NiAs-type NbS (space group P63/mmc) was studied in r²SCAN+SOC, where its near-Fermi-level density of states (DOS, window half-width ≈ 0.2 eV) equals 0.648 states/eV per atom and its average band velocity magnitude at EF equals 5.340 10⁵ m/s.
Within LDA, Y2Ir2In (space group Immm) (+1.5% biaxial strain in the (100) plane) is found to have a near-Fermi-level density of states (DOS, window half-width ≈ 0.2 eV) of 0.649 states/eV per atom, a strain-induced change in total energy of 4.674 meV per atom and a ⟨σ∥⟩ (tension positive) of 2.341 GPa.
HfNi2Cu (space group P4/mmm) was studied in r²SCAN, where its near-Fermi-level density of states (DOS, window half-width ≈ 0.2 eV) equals 0.283 states/eV per atom, its average band velocity magnitude at EF equals 5.970 10⁵ m/s, its polarization-averaged intraband plasma energy equals 4.566 eV, its in-plane Drude plasma frequency equals 5.141 eV, its unscreened plasma frequency along c equals 3.112 eV and its ρ × λ (directional average) equals 14.74 10⁻¹⁶ Ω m².
VFeCoGa (space group F-43m) (+1.6% biaxial strain in the (001) plane, other dimensions held) was studied in GGA-PBEsol, where its near-Fermi-level density of states (DOS, window half-width ≈ 0.2 eV) equals 0.808 states/eV per atom, its average band velocity magnitude at EF equals 1.476 10⁵ m/s, its spin polarisation of the electronic states near the Fermi level equals 81.70 %, its largest single-site spin moment (m_max) equals 0.575 μ_B, its strain-induced change in total energy equals 8.358 meV per atom and its ⟨σ∥⟩ (tension positive) equals 7.116 GPa.
Ta2MoCO2 (space group Pm) (on the lattice of Ta2MoCN2) was studied in HISS, where its near-Fermi-level density of states (DOS, window half-width ≈ 0.2 eV) equals 0.393 states/eV per atom.
BaMg2Au (space group R3m) was studied in GGA-PBEsol, where its near-Fermi-level density of states (DOS, window half-width ≈ 0.2 eV) equals 0.621 states/eV per atom, its average band velocity magnitude at EF equals 4.963 10⁵ m/s, its Hill shear modulus equals 13.56 GPa, its Young's modulus E in the Hill approximation equals 35.65 GPa, its stiffness matrix element C11 equals 66.68 GPa and its stiffness matrix element C12 equals 34.05 GPa.
HfZrCoNi (space group Amm2) (+2% biaxial strain in the (001) plane) was studied in SCAN+rVV10, where its near-Fermi-level density of states (DOS, window half-width ≈ 0.2 eV) equals 0.749 states/eV per atom and its average band velocity magnitude at EF equals 3.172 10⁵ m/s.
SrYSi4 (space group I-4m2) was studied in r²SCAN+SOC, where its near-Fermi-level density of states (DOS, window half-width ≈ 0.2 eV) equals 0.300 states/eV per atom.